Computed values

According to LAK on r2SCAN geometries, an O atom (bonded to 1 In, 1 Ga and 1 Zn; 3.97 Å from the defect) at interstitial H (charge +1; as a hydroxyl; nearest metals Zn at 2.3 Å, Ga at 2.4 Å, Zn at 2.4 Å, In at 2.6 Å and Zn at 2.7 Å) in a-InGaZnO4 obtained at a quenching rate of 3 K ps⁻¹ (remark: such values missed their lab check; a learned potential made the glass) has a quadrupole coupling C_Q of ¹⁷O of 3.16 MHz.

At the r2SCAN level, an O atom (bonded to 4 In; 2.92 Å from the defect) at interstitial H (charge -1; as a hydroxyl; nearest metals In at 2.4 Å, Zn at 2.5 Å, In at 2.5 Å, In at 2.8 Å and In at 2.9 Å) in amorphous mixed oxide of indium, gallium and zinc in the atomic proportions 4:1:1 (remark: such values missed their lab check; a learned potential made the glass; metals trap two of the electrons, and in HSE06 such forms are almost never as stable as charge +1; includes a lasting rearrangement of the glass) shows a quadrupole coupling C_Q of ¹⁷O of -2.38 MHz and a field-gradient asymmetry η of 0.63.

At the HSE06 on r2SCAN geometries level, an O atom (bonded to 3 In and 1 Ga at 1.84 to 2.61 Å) in amorphous mixed oxide of indium, gallium and zinc in the atomic proportions 2:1:1 (quenched structure 3, no defects) (remark: such values missed their lab check; a learned potential made the glass) shows a quadrupole coupling C_Q of ¹⁷O of 5.07 MHz.

According to HSE06 on r2SCAN geometries, an O atom (neighbours Ga at 1.98 Å (which has 4 O), Ga at 2.09 Å (4 O), In at 2.14 Å (6 O), In at 2.28 Å (5 O); 2.52 Å from the defect) at an O vacancy holding two H (charge 0; as two H on metals; the missing O was bonded to 1 In and 3 Ga; nearest metals Ga at 2.1 Å, Ga at 2.1 Å, In at 2.3 Å, Ga at 2.8 Å and In at 3.5 Å) in amorphous In-Ga-O with In:Ga = 1:5 (remark: such values missed their lab check; a learned potential made the glass) has a quadrupole coupling C_Q of ¹⁷O of -2.28 MHz and a field-gradient asymmetry η of 0.70.

According to r2SCAN, an O atom (bonded to 2 Ga and 1 Zn; 2.18 Å from the defect) at an O vacancy (charge +2; the missing O was bonded to 3 Ga and 1 Zn; nearest metals Ga at 2.1 Å, Ga at 2.3 Å, Ga at 2.8 Å, Zn at 2.9 Å and Ga at 3.1 Å) in amorphous Ga-Zn-O with Ga:Zn = 5:1 (remark: such values missed their lab check; a learned potential made the glass; includes a lasting rearrangement of the glass) has a quadrupole coupling C_Q of ¹⁷O of 4.51 MHz and a field-gradient asymmetry η of 0.47.

According to LAK on r2SCAN geometries, an O atom (bonded to 3 Ga; 2.37 Å from the defect) at an O vacancy (charge +2; the missing O was bonded to 3 Ga; nearest metals Ga at 2.4 Å, Ga at 2.4 Å, Ga at 3.0 Å, Ga at 3.2 Å and Ga at 3.5 Å) in amorphous Ga2O3 (remark: such values missed their lab check; a learned potential made the glass; includes a lasting rearrangement of the glass) has a quadrupole coupling C_Q of ¹⁷O of 5.02 MHz.

At the LAK on r2SCAN geometries level, an O atom (bonded to 1 In and 3 Zn; to 2 In and 2 Zn without the defect; 2.62 Å from the defect) at an O vacancy (charge +2; the missing O was bonded to 1 In and 3 Zn; nearest metals Zn at 1.8 Å, Zn at 2.4 Å, Zn at 2.5 Å, Zn at 2.9 Å and In at 3.2 Å) in amorphous mixed oxide of indium, gallium and zinc in the atomic proportions 5:1:6 (remark: such values missed their lab check; a learned potential made the glass) shows a quadrupole coupling C_Q of ¹⁷O of -3.21 MHz.

According to HSE06 on r2SCAN geometries, an O atom (bonded to 3 In and 1 Zn; 3.11 Å from the defect) at interstitial H (charge -1; as H on metal; nearest metals In at 1.9 Å, In at 2.3 Å, Zn at 2.6 Å, Zn at 2.9 Å and In at 3.2 Å) in amorphous In-Zn-O with In:Zn = 5:1 (remark: such values missed their lab check; a learned potential made the glass; usually not the lowest form at this charge; the sign means little, as η is near 1) has a quadrupole coupling C_Q of ¹⁷O of -1.56 MHz.

At the HSE06 on r2SCAN geometries level, an O atom (bonded to 1 Ga and 2 Zn; 2.99 Å from the defect) at an O vacancy holding one H (charge -1; as H on metal; the missing O was bonded to 1 Ga and 3 Zn; nearest metals Zn at 1.5 Å, Zn at 1.6 Å, Zn at 1.8 Å, Zn at 2.0 Å and Zn at 3.3 Å) in amorphous Ga-Zn-O with Ga:Zn = 1:2 (remark: such values missed their lab check; a learned potential made the glass; metals trap two of the electrons, and in HSE06 such forms are almost never as stable as charge +1; the sign means little, as η is near 1) shows a quadrupole coupling C_Q of ¹⁷O of -4.07 MHz.

At the LAK on r2SCAN geometries level, an O atom (bonded to 4 In; 3.53 Å from the defect) at interstitial H (charge +1; as a hydroxyl; nearest metals In at 2.7 Å, In at 2.7 Å, In at 2.8 Å, In at 2.8 Å and In at 2.9 Å) in amorphous In-Ga-Zn oxide (In:Ga:Zn = 10:1:1) (remark: such values missed their lab check; a learned potential made the glass) shows a quadrupole coupling C_Q of ¹⁷O of 1.96 MHz.

At the HSE06 on r2SCAN geometries level, an O atom (bonded to 1 In, 2 Ga and 1 Zn; 3.11 Å from the defect) at interstitial H (charge -1; as H on metal; nearest metals Zn at 1.7 Å, Zn at 1.7 Å, Ga at 2.5 Å, Zn at 3.0 Å and Ga at 3.2 Å) in amorphous In-Ga-Zn oxide (In:Ga:Zn = 1:1:2) (remark: such values missed their lab check; a learned potential made the glass; usually not the lowest form at this charge) shows a quadrupole coupling C_Q of ¹⁷O of 3.17 MHz.

At the LAK on r2SCAN geometries level, an O atom (bonded to 2 In and 2 Zn; to 2 In and 1 Zn without the defect; 3.66 Å from the defect) at an O vacancy holding one H (charge +1; as H on metal; the missing O was bonded to 2 In and 2 Zn; nearest metals Zn at 1.8 Å, In at 2.1 Å, In at 2.5 Å, Zn at 2.6 Å and In at 3.1 Å) in amorphous mixed oxide of indium, gallium and zinc in the atomic proportions 3:1:2 (remark: such values missed their lab check; a learned potential made the glass) shows a quadrupole coupling C_Q of ¹⁷O of -2.88 MHz.

At the HSE06 on r2SCAN geometries level, an O atom (bonded to 3 In; 3.78 Å from the defect) at an O vacancy holding one H (charge +1; as H on metal; the missing O was bonded to 3 In and 1 Ga; nearest metals In at 2.1 Å, Ga at 2.1 Å, In at 2.4 Å, In at 2.6 Å and In at 3.3 Å) in amorphous In-Ga oxide (In:Ga = 2:1) (remark: such values missed their lab check; a learned potential made the glass) shows a quadrupole coupling C_Q of ¹⁷O of -3.44 MHz.

At the LAK on r2SCAN geometries level, an O atom (bonded to 2 In and 1 Zn at 1.92 to 2.10 Å) in amorphous mixed oxide of indium, gallium and zinc in the atomic proportions 3:1:1 (quenched structure 4, no defects) (remark: such values missed their lab check; a learned potential made the glass) shows a quadrupole coupling C_Q of ¹⁷O of 3.98 MHz.

According to HSE06 on r2SCAN geometries, an O atom (bonded to 2 Ga and 1 Zn; 2.80 Å from the defect) at an O vacancy holding one H (charge -1; as H on metal; the missing O was bonded to 1 In and 2 Ga; nearest metals Ga at 1.8 Å, Ga at 2.0 Å, Ga at 2.8 Å, In at 3.0 Å and Zn at 3.3 Å) in amorphous mixed oxide of indium, gallium and zinc in the atomic proportions 1:3:2 (remark: such values missed their lab check; a learned potential made the glass; metals trap two of the electrons, and in HSE06 such forms are almost never as stable as charge +1; includes a lasting rearrangement of the glass) has a quadrupole coupling C_Q of ¹⁷O of 4.08 MHz.

At the HSE06 on r2SCAN geometries level, an O atom (bonded to 1 In and 2 Ga at 1.85 to 2.16 Å) in amorphous In-Ga-Zn oxide (In:Ga:Zn = 2:2:1) (defect-free, quenched sample 1) (remark: such values missed their lab check; a learned potential made the glass) shows a quadrupole coupling C_Q of ¹⁷O of 5.76 MHz.

According to LAK on r2SCAN geometries, an O atom (bonded to 2 In and 1 Zn; 3.66 Å from the defect) at interstitial H (charge -1; as H on metal; nearest metals Zn at 1.6 Å, In at 2.2 Å, Ga at 2.2 Å, Ga at 3.3 Å and Zn at 3.6 Å) in amorphous mixed oxide of indium, gallium and zinc in the atomic proportions 1:2:1 (remark: such values missed their lab check; a learned potential made the glass; usually not the lowest form at this charge; includes a lasting rearrangement of the glass) has a quadrupole coupling C_Q of ¹⁷O of 5.26 MHz.

At the HSE06 on r2SCAN geometries level, an O atom (bonded to 2 In and 1 Zn; 3.37 Å from the defect) at an O vacancy (charge 0; the missing O was bonded to 3 In; nearest metals In at 1.8 Å, In at 1.9 Å, In at 2.5 Å, In at 3.2 Å and Zn at 3.5 Å) in amorphous In-Ga-Zn oxide (In:Ga:Zn = 2:1:2) (remark: such values missed their lab check; a learned potential made the glass) shows a quadrupole coupling C_Q of ¹⁷O of -3.39 MHz.

According to r2SCAN with semicore states, an O atom (bonded to 1 In and 3 Zn at 1.89 to 2.17 Å) in amorphous In-Zn oxide (In:Zn = 1:2) (defect-free, quenched sample 2) (remark: such values missed their lab check; a learned potential made the glass) has a quadrupole coupling C_Q of ¹⁷O of -3.63 MHz.

According to r2SCAN, an O atom (bonded to 4 In; 2.92 Å from the defect) at an O vacancy holding two H (charge 0; as two H on metals; the missing O was bonded to 1 In and 2 Ga; nearest metals Ga at 1.8 Å, In at 2.2 Å, Ga at 2.5 Å, Ga at 2.9 Å and Ga at 3.5 Å) in amorphous In-Ga-O with In:Ga = 3:1 (remark: such values missed their lab check; a learned potential made the glass; the sign means little, as η is near 1) has a quadrupole coupling C_Q of ¹⁷O of 2.71 MHz and a field-gradient asymmetry η of 0.94.

At the HSE06 on r2SCAN geometries level, an O atom (bonded to 1 In and 2 Zn at 1.99 to 2.04 Å) in amorphous mixed oxide of indium, gallium and zinc in the atomic proportions 5:1:3 (quenched structure 2, no defects) (remark: such values missed their lab check; a learned potential made the glass) shows a quadrupole coupling C_Q of ¹⁷O of -5.25 MHz.

At the LAK on r2SCAN geometries level, an O atom (bonded to 3 Ga at 1.84 to 1.96 Å) in amorphous Ga-Zn-O with Ga:Zn = 1:1 (quenched structure 2, no defects) (remark: such values missed their lab check; a learned potential made the glass) shows a quadrupole coupling C_Q of ¹⁷O of 3.68 MHz.

At the HSE06 on r2SCAN geometries level, an O atom (bonded to 4 Zn; to 3 Zn without the defect; 3.77 Å from the defect) at interstitial H (charge +1; as a hydroxyl; nearest metals Zn at 2.3 Å, Zn at 2.4 Å, Zn at 2.4 Å, Zn at 2.6 Å and Zn at 2.7 Å) in amorphous mixed oxide of indium, gallium and zinc in the atomic proportions 1:1:4 (remark: such values missed their lab check; a learned potential made the glass; includes a lasting rearrangement of the glass) shows a quadrupole coupling C_Q of ¹⁷O of 3.47 MHz.

According to LAK on r2SCAN geometries, an O atom (bonded to 1 In and 3 Zn at 1.94 to 2.13 Å) in amorphous mixed oxide of indium, gallium and zinc in the atomic proportions 2:1:3 (quenched structure 2, no defects) (remark: such values missed their lab check; a learned potential made the glass) has a quadrupole coupling C_Q of ¹⁷O of 1.61 MHz.